DFT results

r2SCAN run on TiSSe, sheet (remark: doubtful) finished: work function Φ = 5.49 eV
PBEsol run on HfVSe4, ultrathin sheet, biaxial strain ε∥ = +2% finished: work function Φ = 5.47 eV
PBEsol run on TaSTe, ultrathin sheet, biaxial strain ε∥ = +4% (remark: doubtful) finished: work function Φ = 4.30 eV
PBE run on NbMo2S3Se3, ultrathin sheet (remark: doubtful) finished: work function Φ = 5.44 eV
WC run on SnCdSeTe, ultrathin sheet, lattice fixed to that of SnGeSeTe (remark: doubtful) finished: work function Φ = 4.63 eV
PBEsol run on TiSnS2Se2, sheet (remark: doubtful) finished: work function Φ = 5.83 eV
LDA run on NbSSe, ultrathin sheet, biaxial strain ε∥ = +0.75% (remark: doubtful) finished: work function Φ = 5.92 eV
WC run on Zr2Sn2SSe7, ultrathin sheet, uniaxially strained in-plane by -1.2%, normal to a shortest lattice vector finished: work function Φ = 5.82 eV
MS2 run on ZrSnSe4, ultrathin sheet finished: work function Φ = 5.96 eV
HSE06 run on CuO, ultrathin sheet (remark: doubtful: this k-mesh is coarse for a metal) finished: work function Φ = 4.94 eV
LDA run on AgC12, sheet finished: work function Φ = 4.51 eV
r2SCAN run on TiZrSe2Te2, sheet, on the lattice of HfZrSe2Te2 finished: work function Φ = 5.22 eV
LDA run on Pt2STe, sheet, +1% uniaxial strain along a shortest lattice vector (remark: doubtful) finished: work function Φ = 4.81 eV
r2SCAN+rVV10 run on MoReTe4, sheet finished: work function Φ = 4.51 eV
LDA run on ordered Zr0.5Ti0.5Se2, ultrathin sheet (remark: doubtful: the k-mesh, or the interpolation on it, may be too coarse) finished: work function Φ = 5.46 eV
PBE run on VW2S5Se, ultrathin sheet (remark: doubtful) finished: work function Φ = 5.54 eV
LDA run on WReS4, ultrathin sheet finished: work function Φ = 4.59 eV
PBEsol run on Sn2GeTe6, sheet finished: work function Φ = 5.15 eV
r2SCAN run on SnCuBi4Te8, ultrathin sheet (remark: doubtful) finished: work function Φ = 5.45 eV
PBEsol run on NbSnTe4, sheet finished: work function Φ = 5.09 eV
PBEsol run on RhO2, ultrathin sheet, biaxial strain ε∥ = +2% finished: work function Φ = 6.88 eV
PBE run on Pt3Te2, sheet, -1% biaxial strain in its plane finished: work function Φ = 3.81 eV
LDA run on ZnGeSe3, ultrathin sheet (remark: doubtful) finished: work function Φ = 6.32 eV
PBEsol run on HfSnSe2Te2, ultrathin sheet, biaxial strain ε∥ = +0.5% (remark: doubtful) finished: work function Φ = 5.37 eV